Calculated properties

Zr3AlN(001) [Cmcm]/SrHBr(001) [P4/nmm] by r2SCAN+rVV10 with HSE06 band edges (remark: this method failed a lab check: a barrier's change between two metals on one substrate) -> Schottky barrier to the conduction band 0.69 eV, Schottky barrier to the valence band 4.09 eV
Hf3Al3C5(0001) [P6_3/mmc]/Ta2O5(100) [C2/c] by r2SCAN+rVV10 with HSE06 band edges (remark: this method failed a lab check: a barrier's change between two metals on one substrate) -> Schottky barrier to the conduction band 0.35 eV, Schottky barrier to the valence band 4.34 eV
AlN(000-1) covered by Pt3Si by r2SCAN with HSE06 band edges (remark: this method failed its lab check) -> Schottky barrier to the conduction band 3.06 eV, Schottky barrier to the valence band 2.55 eV
InAlAs2(001) covered by Tm by r2SCAN with HSE06 band edges (remark: this method failed a lab check: a barrier's change between two contacts on one III–V crystal; this method failed a lab check: a barrier's change between two nitrides or other such compounds on Si or Ge; 4f levels left out) -> Schottky barrier to the conduction band 0.54 eV, Schottky barrier to the valence band 0.82 eV